{"formula": "helium–bromine neutral-atom pair in isolation", "case": "lowest-energy spin-unrestricted solution found", "xc": "scalar-relativistic r2SCAN", "⟨S²⟩ at 1.3 Å": 0.75, "⟨S²⟩ at 1.4 Å": 0.75, "⟨S²⟩ at 1.5 Å": 0.75, "⟨S²⟩ at 1.6 Å": 0.75, "⟨S²⟩ at 1.8 Å": 0.75, "⟨S²⟩ at 2 Å": 0.75}
{"formula": "an isolated pair of neutral C and Br atoms", "case": "lowest electronic state found, spin-unrestricted", "xc": "scalar-relativistic r2SCAN", "⟨S²⟩ at 1.5 Å": 0.76, "⟨S²⟩ at 1.6 Å": 0.76}
{"formula": "potassium–mercury neutral-atom pair in isolation", "case": "lowest-energy spin-unrestricted solution found", "xc": "scalar-relativistic r2SCAN", "⟨S²⟩ at 1.3 Å": 0.76, "⟨S²⟩ at 1.4 Å": 0.76, "⟨S²⟩ at 1.5 Å": 0.76, "⟨S²⟩ at 1.6 Å": 0.76, "⟨S²⟩ at 1.8 Å": 0.76, "⟨S²⟩ at 2 Å": 0.75}
{"formula": "ruthenium–tin neutral-atom pair in isolation", "case": "lowest-energy spin-unrestricted solution found", "xc": "scalar-relativistic r2SCAN", "⟨S²⟩ at 1.4 Å": 0.00, "⟨S²⟩ at 1.5 Å": 0.19, "⟨S²⟩ at 1.6 Å": 0.30, "⟨S²⟩ at 1.8 Å": 2.03, "⟨S²⟩ at 2 Å": 2.05, "⟨S²⟩ at 2.2 Å": 2.15}
{"formula": "boron–platinum neutral-atom pair in isolation", "case": "lowest-energy spin-unrestricted solution found", "xc": "scalar-relativistic r2SCAN", "⟨S²⟩ at 1.1 Å": 0.76, "⟨S²⟩ at 1.2 Å": 0.76, "⟨S²⟩ at 1.3 Å": 0.76, "⟨S²⟩ at 1.4 Å": 0.77, "⟨S²⟩ at 1.5 Å": 0.77}
{"formula": "sodium–titanium neutral-atom pair in isolation", "case": "lowest-energy spin-unrestricted solution found", "xc": "scalar-relativistic r2SCAN", "⟨S²⟩ at 0.9 Å": 0.78, "⟨S²⟩ at 1 Å": 3.87, "⟨S²⟩ at 1.1 Å": 3.89, "⟨S²⟩ at 1.2 Å": 3.89, "⟨S²⟩ at 1.3 Å": 3.83, "⟨S²⟩ at 1.4 Å": 3.83}
{"formula": "ruthenium–silver neutral-atom pair in isolation", "case": "lowest-energy spin-unrestricted solution found", "xc": "scalar-relativistic r2SCAN", "⟨S²⟩ at 2.4 Å": 3.81}
{"formula": "iron–iridium neutral-atom pair in isolation", "case": "lowest-energy spin-unrestricted solution found", "xc": "scalar-relativistic r2SCAN", "⟨S²⟩ at 1.3 Å": 0.75, "⟨S²⟩ at 1.4 Å": 0.76, "⟨S²⟩ at 1.5 Å": 8.79, "⟨S²⟩ at 1.6 Å": 8.80, "⟨S²⟩ at 1.8 Å": 8.82, "⟨S²⟩ at 2 Å": 8.82}
{"formula": "single gas-phase pair of neutral Ga atoms", "case": "lowest-energy spin-unrestricted solution found", "xc": "scalar-relativistic r2SCAN", "⟨S²⟩ at 2 Å": 2.01, "⟨S²⟩ at 2.2 Å": 2.01}
{"formula": "boron–niobium neutral-atom pair in isolation", "case": "lowest-energy spin-unrestricted solution found", "xc": "scalar-relativistic r2SCAN", "⟨S²⟩ at 0.9 Å": 1.00, "⟨S²⟩ at 1 Å": 2.06, "⟨S²⟩ at 1.1 Å": 2.03, "⟨S²⟩ at 1.2 Å": 2.03, "⟨S²⟩ at 1.3 Å": 2.03, "⟨S²⟩ at 1.4 Å": 2.02}
{"formula": "boron–arsenic neutral-atom pair in isolation", "case": "lowest-energy spin-unrestricted solution found", "xc": "scalar-relativistic r2SCAN", "⟨S²⟩ at 0.35 Å": 0.00, "⟨S²⟩ at 0.4 Å": 0.00, "⟨S²⟩ at 0.45 Å": 0.00, "⟨S²⟩ at 0.5 Å": 0.00, "⟨S²⟩ at 0.6 Å": 0.00, "⟨S²⟩ at 0.7 Å": 0.00}
{"formula": "niobium–osmium neutral-atom pair in isolation", "case": "lowest-energy spin-unrestricted solution found", "xc": "scalar-relativistic r2SCAN", "⟨S²⟩ at 1.4 Å": 0.75, "⟨S²⟩ at 1.5 Å": 0.75, "⟨S²⟩ at 1.6 Å": 0.76, "⟨S²⟩ at 1.8 Å": 0.77, "⟨S²⟩ at 2 Å": 1.23}